{"compound": "amorphous InGaZnO4 of low density (4.75 g/cm³)", "system": "O atom (bonded to 1 In, 1 Ga and 1 Zn; 2.50 Å from the defect) at an O vacancy (charge 0; the missing O was bonded to 2 In and 1 Ga; nearest metals Ga at 1.9 Å, In at 1.9 Å, In at 2.4 Å, Zn at 3.3 Å and Zn at 3.4 Å)", "method": "r²SCAN", "remark": "not checked against measurements; a learned potential made the glass; the structure isn't a minimum in HSE06; with the core hole its sign may differ", "initial-state ΔBE(O 1s) vs. the O mean in the defect-free film [eV]": 0.66, "O 1s binding energy shift without final-state effects, relative to the same atom in the absence of the defect [eV]": 0.68}